amorphous HfO2 with 6.7 F per nm², C atom (bonded to 3 H and Si; one of 3 alike) of intact adsorbed SiMe3(NMe2), coverage 0.84 per nm² by HSE06 ΔSCF on r2SCAN+rVV10 geometries (remark: its lab check passed, but had no case like this; one small patch, and a learned potential made the glass; the surface is metastable, as it has a lower form) → C 1s core-electron binding energy (CEBE) from the adsorbate-free substrate's vacuum level on a scale anchored to one measured line 290.30 eV
bare Cu(111), C atom (in C6H6N; bonded to N and 2 C) of the adsorbed product of the step aniline → NHPh* + H* (aniline dissociates at a bond to H), coverage 1.14 per nm² by r2SCAN ΔSCF on r2SCAN+rVV10 geometries (remark: its lab check passed, but had no case like this; the product may have lower forms) → C 1s XPS peak position on a Fermi-referenced binding-energy scale calibrated with one measured line 285.37 eV
hydroxylated α-Al2O3(0001) surface with 15.3 bridging OH groups per nm², C atom (in C6H17HfN2O; bonded to 3 H and N; one of 2 alike) of the adsorbed product of the step O-Hf(NEtMe)3* + H2O → O-Hf(NEtMe)2(OH)* + HNEtMe (earlier: Hf(NEtMe)4 binds at O-H and loses NEtMe as HNEtMe), coverage 0.73 per nm² by r2SCAN ΔSCF on r2SCAN+rVV10 geometries (remark: its lab check passed, but had no case like this; the product may have lower forms) → C 1s core-electron binding energy (CEBE) from the adsorbate-free substrate's vacuum level on a scale anchored to one measured line 289.48 eV
(111)-oriented CoSi2 with a bare surface ending in the atomic planes Si, Co, Si, C atom (bonded to 3 H and Si; one of 3 alike) of intact adsorbed SiMe3(OMe), coverage 0.91 per nm² by r2SCAN ΔSCF on r2SCAN+rVV10 geometries (remark: its lab check passed, but had no case like this; the hole is probably overscreened in this small cell) → C 1s XPS peak position on a Fermi-referenced binding-energy scale calibrated with one measured line 284.39 eV
α-cristobalite SiO2(101) surface with 4.9 single silanol groups per nm², C atom (in C7H12HfNO; bonded to H, 2 C and Hf; one of 5 alike) of the adsorbed product of the step O-Hf(C5H5)(NMe2)2* + H2O → O-Hf(C5H5)(NMe2)(OH)* + HNMe2 (earlier: HfCp(NMe2)3 binds at O-H and loses NMe2 as HNMe2), coverage 0.61 per nm² by PBEsol ΔSCF on r2SCAN+rVV10 geometries (remark: its lab check passed, but had no case like this; the product may have lower forms) → C 1s core-electron binding energy (CEBE) from the adsorbate-free substrate's vacuum level on a scale anchored to one measured line 290.31 eV
(2×1)-reconstructed Ge(100) surface with one Ge–SH and one Ge–H per dimer, all Ge–SH on the same side of the row, C atom (in C3H9Si; bonded to 3 H and Si; one of 3 alike) of the adsorbed product of the step S-H* + SiMe3(NMe2) → S-SiMe3* + HNMe2, coverage 0.78 per nm² by PBEsol ΔSCF on r2SCAN+rVV10 geometries (remark: its lab check passed, but had no case like this; the product may have lower forms) → C 1s core-electron binding energy (CEBE) from the adsorbate-free substrate's vacuum level on a scale anchored to one measured line 288.90 eV
Si(100)-(2×1), with one H on each dimer atom, C atom (in CO2; bonded to 2 O, and to Si of the surface) of reacted CO2 (inserted into a surface Si-Si bond), coverage 0.85 per nm² by HSE06 ΔSCF on r2SCAN+rVV10 geometries (remark: other products may be lower; less sure, as electrons probably drifted into a level that the hole pulls down) → C 1s core-electron binding energy (CEBE) from the adsorbate-free substrate's vacuum level on a scale anchored to one measured line 292.34 eV
bare AlN(10-10), C atom (in CH3; bonded to 3 H, and to Al of the surface) of reacted SiHMe3 (split into C2H7Si (on Al and N) and CH3 (on Al)), coverage 1.08 per nm² by r2SCAN ΔSCF on r2SCAN+rVV10 geometries (remark: its lab check passed, but had no case like this; other products may be lower) → C 1s core-electron binding energy (CEBE) from the adsorbate-free substrate's vacuum level on a scale anchored to one measured line 287.97 eV
clean Mo(110) surface, C atom (bonded to 2 O and C, and to Mo of the surface) of intact adsorbed tBuCOOH, coverage 0.89 per nm² by r2SCAN ΔSCF on r2SCAN+rVV10 geometries (remark: its lab check passed, but had no case like this) → C 1s XPS peak position on a Fermi-referenced binding-energy scale calibrated with one measured line 286.43 eV
bare, distorted (100) surface of cubic TaN, C atom (bonded to H, 2 C and Hf; one of 5 alike) of intact adsorbed HfCp(NMe2)3, coverage 0.65 per nm² by RPBE ΔSCF on r2SCAN+rVV10 geometries (remark: its lab check passed, but had no case like this; the thin slab distorts; the surface is metastable, as it has a lower form; the slab is probably too thin, so it may be 0.4 eV off; a bond of the surface opens; the hole is probably overscreened in this small cell; a charge-transfer final state, so the main line may lie higher) → C 1s XPS peak position on a Fermi-referenced binding-energy scale calibrated with one measured line 285.13 eV
bare, unpassivated amorphous InGaZnO4, C atom (in C5HF6O2; bonded to 3 F and C; one of 2 alike) of reacted hexafluoroacetylacetone (enol) (split into C5HF6O2 (on In and Zn) and H (on O)), coverage 0.86 per nm² by r2SCAN ΔSCF on r2SCAN+rVV10 geometries (remark: its lab check passed, but had no case like this; one small patch, and a learned potential made the glass; other products may be lower; less sure, as electrons probably drifted into a level that the hole pulls down) → C 1s core-electron binding energy (CEBE) from the adsorbate-free substrate's vacuum level on a scale anchored to one measured line 298.12 eV
bare RuAl (110) substrate, C atom (bonded to H, 2 C and Mg; one of 4 alike) of intact adsorbed MgCp2, coverage 1.00 per nm² by PBEsol ΔSCF on r2SCAN+rVV10 geometries (remark: its lab check passed, but had no case like this; partly dissociated, with a bond stretched by over 18%; at best metastable, as a reacted form is lower) → C 1s XPS peak position on a Fermi-referenced binding-energy scale calibrated with one measured line 284.16 eV
bare GaN(10-10), C atom (in C2H6N; bonded to 3 H and N; one of 2 alike) of the adsorbed product of the step Hf(NMe2)4 → Hf(NMe2)3* + NMe2*, coverage 1.01 per nm² by r2SCAN ΔSCF on r2SCAN+rVV10 geometries (remark: its lab check passed, but had no case like this; the product may have lower forms) → C 1s core-electron binding energy (CEBE) from the adsorbate-free substrate's vacuum level on a scale anchored to one measured line 290.35 eV
clean Ru(0001) surface, C atom (bonded to H, N and C, and to Ru of the surface; one of 2 alike) of intact adsorbed imidazole, coverage 0.99 per nm² by r2SCAN ΔSCF on r2SCAN+rVV10 geometries (remark: its lab check passed, but had no case like this) → C 1s XPS peak position on a Fermi-referenced binding-energy scale calibrated with one measured line 284.91 eV
bare GaAs (110) substrate, C atom (in CH3; bonded to 3 H, and to Ga of the surface) of reacted InMe3 (split into C2H6In (on As) and CH3 (on Ga)), coverage 0.74 per nm² by HSE06 ΔSCF on r2SCAN+rVV10 geometries (remark: its lab check passed, but had no case like this; other products may be lower) → C 1s core-electron binding energy (CEBE) from the adsorbate-free substrate's vacuum level on a scale anchored to one measured line 288.00 eV
gaseous aniline, C atom (bonded to H and 2 C; C-C 1.39 to 1.40 Å; one of 2 alike), isolated molecule by PBEsol ΔSCF on r2SCAN+rVV10 geometries → C 1s CEBE (vs. vacuum, calibrated to one measured line) 289.96 eV, C 1s binding energy shift relative to C bonded to 4 H in gas-phase CH4 -0.88 eV
clean Co(0001) surface, C atom (in CO; bonded to O, and to 3 Co of the surface) of reacted Mo(CO)6 (split into C5MoO5 (on Co) and CO (on Co)), coverage 1.19 per nm² by r2SCAN ΔSCF on r2SCAN+rVV10 geometries (remark: its lab check passed, but had no case like this; other products may be lower) → C 1s XPS peak position on a Fermi-referenced binding-energy scale calibrated with one measured line 285.22 eV
gaseous triethylindium (InEt3), C atom (bonded to 2 H, C and In; one of 3 alike), isolated molecule by RPBE ΔSCF on r2SCAN+rVV10 geometries (remark: its lab check passed, but lacked some of these elements) → C 1s CEBE (vs. vacuum, calibrated to one measured line) 289.22 eV, C 1s binding energy shift relative to C bonded to 4 H in gas-phase CH4 -1.62 eV
O-covered Ir(111) (0.25 ML, fcc sites, 2×2), C atom (bonded to H and 2 C, and to Ir of the surface; C-C 1.42 to 1.51 Å, C-surface Ir 2.17 Å; one of 3 alike) of intact adsorbed benzene, coverage 0.98 per nm² by PBEsol ΔSCF on r2SCAN+rVV10 geometries (remark: its lab check passed, but had no case like this; a bond of the surface opens) → C 1s XPS peak position on a Fermi-referenced binding-energy scale calibrated with one measured line 284.01 eV
bare, unpassivated (001) surface of the C54 polymorph of TiSi2, C atom (bonded to H, C and S, and to Si of the surface; one of 2 alike) of intact adsorbed thiophene, coverage 0.64 per nm² by RPBE ΔSCF on r2SCAN+rVV10 geometries (remark: its lab check passed, but had no case like this; the thin slab distorts; the surface is metastable, as it has a lower form) → C 1s XPS peak position on a Fermi-referenced binding-energy scale calibrated with one measured line 284.68 eV
clean W(110) surface, C atom (bonded to H, O and 2 C) of intact adsorbed iPrOH, coverage 0.88 per nm² by PBEsol ΔSCF on r2SCAN+rVV10 geometries (remark: its lab check passed, but had no case like this) → C 1s XPS peak position on a Fermi-referenced binding-energy scale calibrated with one measured line 286.78 eV
bare Rh(111), C atom (in CH3; bonded to 3 H, and to 3 Rh of the surface) of reacted GaMe3 (split into CH3Ga (on Rh) and 2 × CH3 (on Rh)), coverage 1.01 per nm² by PBEsol ΔSCF on r2SCAN+rVV10 geometries (remark: its lab check passed, but had no case like this; other products may be lower) → C 1s XPS peak position on a Fermi-referenced binding-energy scale calibrated with one measured line 284.20 eV
gaseous triethylantimony (SbEt3), C atom (bonded to 2 H, C and Sb; one of 3 alike), isolated molecule by PBEsol ΔSCF on r2SCAN+rVV10 geometries (remark: its lab check passed, but lacked some of these elements) → C 1s CEBE (vs. vacuum, calibrated to one measured line) 289.81 eV, C 1s binding energy shift relative to C bonded to 4 H in gas-phase CH4 -1.03 eV
gaseous tricarbonyl(methylcyclopentadienyl)manganese (Mn(MeCp)(CO)3), C atom (bonded to 3 C and Mn), isolated molecule by PBEsol ΔSCF on r2SCAN+rVV10 geometries (remark: its lab check passed, but lacked some of these elements) → C 1s CEBE (vs. vacuum, calibrated to one measured line) 291.43 eV, C 1s binding energy shift relative to C bonded to 4 H in gas-phase CH4 0.59 eV